Sr2ZrPd3Sb4 (space group P-4m2) was studied in HISS, where its computed band gap equals 0.00 eV.

Within HSE06, monoclinic K7Ag5Sb4O16 (space group P2, no. 3) is found to have a computed band gap of 2.33 eV.

NaScAs2O7 (space group C2) (+2% biaxial strain in the (001) plane) was studied in PBEsol, where its computed band gap equals 3.48 eV.

Within HSE06, monoclinic AgCuHgSnSe4 (space group C2, no. 5) is found to have a computed band gap of 0.33 eV.

monoclinic NbZrSe2Te2 (space group Cm, no. 8) was studied in HSE06+D3(BJ), where its computed band gap equals 0.00 eV.

Within HSE06, LiSr2AgP2 (space group P-6m2) (on the lattice of LiBa2AgP2) is found to have a computed band gap of 0.90 eV.

hexagonal WTa3Se8 (tungsten tantalum selenide) (space group P-6m2, no. 187) was studied in vdW-DF2, where its computed band gap equals 0.00 eV.

Within rev-vdW-DF2, trigonal In4Ga2Te3Se3 (space group P3m1, no. 156) (biaxially strained by -1.2% in the (0001) plane) is found to have a computed band gap of 0.26 eV.